Computed values

U2NaCsO7 (P4/mmm); HSE06 hybrid DFT; computed minimum vertical gap between the valence and conduction bands 3.73 eV; bandgap calculated with spin–orbit coupling (SOC) 2.85 eV; computed E_g^dir (with SOC) 3.25 eV